DFT results

| compound | space group | functional | result |
|---|---|---|---|
| Mn2RuPt9 | P-3m1 | r2SCAN | largest atomic moment 4.16 μB; magnetisation 0.86 T; size of the spin polarisation at Fermi level 9 %; lead of parallel spins over the best other order 23 meV per magnetic atom |
| RbXeF5 | Imm2, no. 44 | r2SCAN | density 3.44 g/cm³; energy above competing phases 21 meV/atom; cohesive energy 2.08 eV/atom |